Computed values

At the HSE06-D3(BJ) on r2SCAN+rVV10 geometries level, a bilayer of H-MoSTe (S-Mo-Te from the bottom) on MoSe2 midway between AbA BaB and AbA CbC stacking (site letters run upward, cations lowercase and anions uppercase, layers constrained to equal in-plane lattice constants) (remark: not checked against measurements) shows an electrostatic potential difference (vacuum above minus vacuum below) of 1529.5 mV.
At the HSE06-D3(BJ) on r2SCAN+rVV10 geometries level, a 4-layer stack of H-MoTe2 in AbA BcB CaC AbA stacking (sites lettered from the bottom, anions in capitals) (remark: not checked against measurements) shows an electrostatic potential difference (vacuum above minus vacuum below) of -157.5 mV and a P_2D (out of plane, positive upward) of -1.395 pC/m.
According to HSE06-D3(BJ) on r2SCAN+rVV10 geometries, a 5-layer stack of WSe2 in AbA BcB AbA BaB CbC stacking (anion positions in capital letters, lowest atomic plane first) (remark: not checked against measurements) has an electrostatic potential difference (vacuum above minus vacuum below) of 45.7 mV and a P_2D (out of plane, positive upward) of 0.405 pC/m.
According to rev-vdW-DF2, a parallel bilayer of SnS2 on H-MoTe2 in AbA CaB stacking (site letters run upward, cations lowercase and anions uppercase, layers constrained to equal in-plane lattice constants) (remark: not checked against measurements; rough, as the gap is nearly or fully closed) has an electrostatic potential difference (vacuum above minus vacuum below) of -226.2 mV, an interlayer shear phonon frequency with the layers treated as rigid of 13.1 1/cm and a rigid-layer breathing mode frequency of 27.1 1/cm.